Calculated properties

1. Ga$_4$NiCa in Pmma: PET-OMat-S (machine-learned potential) lowest zone-center optical phonon frequency (negative if imaginary) 58.52 cm^-1
2. Ni$_2$ScLaSi$_2$ in P$\bar{3}$m1: PET-OMat-S (machine-learned potential) lowest zone-center optical phonon frequency (negative if imaginary) 96.84 cm^-1
3. AlMo$_2$Ti$_3$ in P4/mmm: GGA-PBEsol lowest zone-center optical phonon frequency (negative if imaginary) 101.0 cm^-1
4. HfPd2P2 in P-3m1: GGA-PBEsol lowest zone-center optical phonon frequency (negative if imaginary) 116.9 cm^-1